DFT results

Within DFT-PBE, BaZn (space group Pm-3m) (on the lattice of BaHg) is found to have a DOS within ~0.2 eV of E_F of 0.789 states/eV per atom and a mean Fermi velocity ⟨v_F⟩ of 5.885 10⁵ m/s.
Measurements on Al (Fm-3m) find a bulk modulus of 75 GPa (293 K). Within DFT-PBE, Al (space group Fm-3m, cubic) is found to have a bulk elastic modulus of 79 GPa.